PBEsol on r²SCAN geometries run on orthorhombic titanium disilicide (TiSi2) [Fddd], Cr in solid solution, chemical potentials bounded by the elemental phases or spontaneous vacancy formation, competing compounds not considered (remark: not checked against measurements; this route is in doubt) finished: equilibrium activation energy for diffusion by the interstitial mechanism, relative to its most stable site (Ti-rich limit) = 2.50 eV, equilibrium activation energy for diffusion by the interstitial mechanism, relative to its most stable site (Si-rich limit) = 4.51 eV